r²SCAN+rVV10 on r²SCAN geometries predicts that Ru interstitial in a-Nb₂O₅ (q = +2, EF = Eg/2 above the VBM, average of the lowest-energy sites of all cells) (remark: not checked against measurements; a learned potential made the glass; an electronic state is unsure; the glass settled further in some cells) has a solution energy relative to bulk Ru of -0.17 eV and a formation energy with μ_Ru set to the energy of an isolated Ru atom of -6.84 eV.
rev-vdW-DF2 on r²SCAN+rVV10 geometries predicts that single Sb atom on free-standing monolayer 1H-MoTe₂ with one Te of the top layer substituted by O (remark: not checked against measurements; assumes that the spin changes freely) has a crossing barrier from the upper face to the lower face, with the landed adatom as initial state of 2.32 eV and an Eb(bottom→top) through the sheet, referenced to the landing site of 2.16 eV.
PBEsol ΔSCF on r²SCAN+rVV10 geometries gives a surface W atom (bonded to 2 H and 10 W, and to C and Hf of the adsorbate; 0.1 Å above the adsorbate-free surface's top heavy atom) beside reacted HfCp2Cl2 (split into C10H9ClHf (on W), H (on W) and Cl (on W)) on bare W(110) slab (adsorbed at a surface density of 0.88 × 10¹⁴ per cm²) (remark: its lab check passed, but had no case like this; other products may be lower) an EB(W 4f7/2) (EF = 0, calibrated to one experimental line) of 31.42 eV and a ΔEB(W 4f7/2) relative to the substrate line of 0.03 eV.
LAK gives ScAgSn [P-62m] (r2SCAN structure) a vF (Fermi-surface average) of 3.74 ×10⁵ m/s.
r²SCAN+rVV10//rev-vdW-DF2 gives a layer of adsorbed SiH on silicon-terminated Mo₅Si₃ (110) (A = 1.01 nm²) (remark: not checked against measurements; lies above a mixture of thinner and denser layers in rev-vdW-DF2) an average formation energy per adsorbate with respect to SiH₄ and H₂ gases, 4.0 adsorbates/nm² of -0.46 eV.
hybrid DFT (HSE06) gives a magnesium-for-gallium substitution next to a fluorine-for-oxygen substitution (Mg_Ga–F_O) in monoclinic gallia (most favourable atomic arrangement for each defect charge) (remark: not checked against measurements) a charge-state +1 relaxation volume, Fermi level pinned to the valence band edge of 4.9 Å3 and a V_rel (q = +1, EF = CBM) of 12.3 Å3.
DFT (r2SCAN) predicts that a Ga atom (bonded to 4 O; 3.80 Å from the defect) at an O vacancy holding one H (charge +1; as H on metal; the missing O was bonded to 3 In; nearest metals In at 2.1 Å, In at 2.1 Å, In at 2.2 Å, Zn at 2.9 Å and Ga at 3.4 Å) in a-InGaZnO₄ (cooling rate 3 K/ps) (remark: such values missed their lab check; a learned potential made the glass) has a quadrupole interaction constant C_Q of the ⁷¹Ga nucleus of -19.8 MHz and a quadrupolar asymmetry parameter ηQ of 0.48.
rev-vdW-DF2 predicts that single Hf atom on freestanding 1H-NbS₂ monolayer with one S vacancy in the top S layer (at the saddle point for penetration through the sheet) has a ΔE_def(sheet) of 5.29 eV.
r²SCAN+rVV10//rev-vdW-DF2 gives SiF₃ on Si/Mo(110) at an Si precoverage of 14.3 atoms/nm² (A = 1.12 nm²) (remark: the same calculation in rev-vdW-DF2 missed its lab check on clean surfaces) a reaction energy to form it from the gases HF, SiH₄ and H₂ of -4.69 eV and an E_ads − E_ads(clean surface), positive if weaker of 0.77 eV.
RPBE//rev-vdW-DF2 gives the surface reaction TiH(NH₂)Cl_ads → Ti(NH₂)Cl_ads + H_ads on TiN(100), N/Ti termination an activation barrier relative to the adsorbed reactant of 1.26 eV.
DFT (r2SCAN) predicts that carbon on a nitrogen site at a coherent twin boundary (CTB) on (111) in boron nitride (BN) [F4̄3m] (rotational twin, charge state -1) (remark: not checked against measurements) has a dopant segregation energy at the site closest to the fault plane, taken from the side of the polar fault with the lower dopant energy, negative values meaning segregation is favored of 0.046 eV and a dopant segregation energy at the most favorable site near the fault, taken from the side of the polar fault with the lower dopant energy, negative values meaning segregation is favored of -0.024 eV.
scalar-relativistic r²SCAN gives a free pair of neutral neon and aluminum atoms (pair potential normalized to the Coulomb repulsion of the bare nuclei, lowest electronic state obtained) (remark: not checked against measurements) a ratio of the interatomic potential to the unscreened nuclear Coulomb repulsion at 0.1 Å of 0.523, a ratio of the interatomic potential to the unscreened nuclear Coulomb repulsion at 0.15 Å of 0.408, a ratio of the interatomic potential to the unscreened nuclear Coulomb repulsion at 0.2 Å of 0.327, a ratio of the interatomic potential to the unscreened nuclear Coulomb repulsion at 0.25 Å of 0.261, a ratio of the interatomic potential to the unscreened nuclear Coulomb repulsion at 0.3 Å of 0.208 and a ratio of the interatomic potential to the unscreened nuclear Coulomb repulsion at 0.35 Å of 0.167.
LC-ωPBE-D3(BJ)/SMD//B3LYP-D4 gives the aqueous GeH₂(SiH₃)-OH + HF + H₃O⁺ reaction (Ge–O cleavage, SiGe cluster model) (3 extra explicit H2O, [preassociated etchant] = 1 M, associative mechanism) (remark: this method missed its lab check; the change with temperature is unreliable; rough, as its top isn't a saddle) a log10 of the Eyring rate constant per bond (s⁻¹) at 80 °C and 1 M preassociated etchant of 7.4.
HSE06 on r²SCAN geometries gives an In atom (neighbours O at 2.14, 2.16, 2.17, 2.18, 2.24 and 2.31 Å; nearest metal Zn at 3.04 Å; 4.23 Å from the defect) at interstitial H (charge 0; as H on metal; nearest metals Zn at 1.7 Å, In at 2.1 Å, In at 2.5 Å, Zn at 2.9 Å and Zn at 3.0 Å) in a-In-Zn-O (cation ratio In:Zn = 1:2) (remark: a learned potential made the glass; the structure isn't a minimum in HSE06; this form is never the stable one in HSE06) a s-projected atomic spin population (PAW sphere) of -0.002 electrons, an α minus β p-electron population in the atom's PAW sphere of 0.000 electrons and a d-orbital spin population in the atom's PAW sphere of 0.001 electrons.
optB88-vdW//rev-vdW-DF2 predicts that NHNH on Ru(101̄1) (remark: the same calculation in rev-vdW-DF2 missed its lab check on binding energies) has an adsorption free energy in the harmonic approximation at 200 °C and 10 Pa of -1.97 eV, an adsorption free energy in the harmonic approximation at 300 °C and 10 Pa of -1.70 eV and an adsorption free energy in the harmonic approximation at 400 °C and 10 Pa of -1.43 eV.
HSE06 on r²SCAN geometries gives an O atom (bonded to 2 In and 1 Ga; 3.33 Å from the defect) at an O vacancy holding one H (charge +1; as H on metal; the missing O was bonded to 1 In and 2 Ga; nearest metals Ga at 1.7 Å, In at 2.0 Å, Ga at 2.8 Å, Ga at 2.9 Å and Ga at 3.3 Å) in amorphous indium gallium zinc oxide with an atomic ratio of In:Ga:Zn = 2:3:1 (remark: such values missed their lab check; a learned potential made the glass) a C_Q(¹⁷O) of 5.86 MHz.